formula; method; result
O/Nb(110) adsorption system; BEEF-vdW (Quantum ESPRESSO); "O adsorption energy at 1/4 ML -4.78 eV; O adsorption energy from 1/4 to 1/2 ML -4.53 eV; O adsorption energy from 1/2 to 1 ML -3.74 eV; change in work function at 1/4 ML -0.02 eV"
oxygen adlayer on a Cu(111) slab strained by +3%; HSE06 (our DFT code); "O adsorption energy at 1/4 ML -1.21 eV; O adsorption energy from 1/4 to 1/2 ML -0.0545 eV; O adsorption energy from 1/2 to 1 ML 1.50 eV; change in work function at 1/4 ML 1.22 eV"
O on 2 ML Re/W(110) under -2% strain; PET-MAD (a learned potential); "O adsorption energy at 1/4 ML -4.63 eV; O adsorption energy from 1/4 to 1/2 ML -4.40 eV; O adsorption energy from 1/2 to 1 ML -3.68 eV; upright O vibration at 1/4 ML 527 cm⁻¹"
O/Rh(111) adsorption system; HSE06 (our DFT code, free layers: 2, k points: 12, layers: 4, vacuum ang: 18); "O adsorption energy at 1/4 ML -1.82 eV; O adsorption energy from 1/4 to 1/2 ML -1.57 eV; O adsorption energy from 1/2 to 1 ML -0.902 eV; change in work function at 1/4 ML 0.94 eV"
monolayer Pt/Pd(111) surface with adsorbed oxygen; PET-MAD (a learned potential); "O adsorption energy at 1/4 ML -1.93 eV; O adsorption energy from 1/4 to 1/2 ML -1.21 eV; O adsorption energy from 1/2 to 1 ML 0.00147 eV; upright O vibration at 1/4 ML 452 cm⁻¹"
monolayer W/Os(0001) surface with adsorbed oxygen; the mean of r²SCAN and BEEF-vdW; "O adsorption energy at 1/4 ML -4.19 eV; O adsorption energy from 1/4 to 1/2 ML -4.27 eV; O adsorption energy from 1/2 to 1 ML -3.83 eV; change in work function at 1/4 ML -0.24 eV; upright O vibration at 1/4 ML 544 cm⁻¹; energy of swapping the top two layers under oxygen 0.63 eV/atom"
chemisorbed O on 1 ML Pd/Ru(0001) strained by +0.8%; PET-MAD (a learned potential); "O adsorption energy at 1/4 ML -1.80 eV; O adsorption energy from 1/4 to 1/2 ML -1.12 eV; O adsorption energy from 1/2 to 1 ML 0.128 eV; upright O vibration at 1/4 ML 457 cm⁻¹"
O on the Re(0001)-supported Pt monolayer with an interlayer of Ir (slab strained by +3.5%); BEEF-vdW (Quantum ESPRESSO); "O adsorption energy at 1/4 ML -0.994 eV; O adsorption energy from 1/4 to 1/2 ML -0.513 eV; O adsorption energy from 1/2 to 1 ML 0.354 eV; upright O vibration at 1/4 ML 398 cm⁻¹"
monolayer Mo/Pt(111) surface with adsorbed oxygen; PET-MAD (a learned potential); "O adsorption energy at 1/4 ML -5.23 eV; O adsorption energy from 1/4 to 1/2 ML -5.38 eV; O adsorption energy from 1/2 to 1 ML -4.72 eV; upright O vibration at 1/4 ML 491 cm⁻¹"
oxygen adlayer on a Ni(111) slab strained by +2%; HSE06 (VASP); "O adsorption energy at 1/4 ML -2.14 eV; O adsorption energy from 1/4 to 1/2 ML -0.928 eV; O adsorption energy from 1/2 to 1 ML 0.737 eV; change in work function at 1/4 ML 1.33 eV"
O/Be(0001) adsorption system; HSE06 (our DFT code); "O adsorption energy at 1/4 ML -3.90 eV; O adsorption energy from 1/4 to 1/2 ML -3.69 eV; O adsorption energy from 1/2 to 1 ML -1.67 eV; change in work function at 1/4 ML 0.46 eV"
oxygen adlayer on an Os(0001) slab strained by +10%; r²SCAN (our DFT code, free layers: 2, k points: 12, layers: 4); "O adsorption energy at 1/4 ML -3.56 eV; upright O vibration at 1/4 ML 360 cm⁻¹"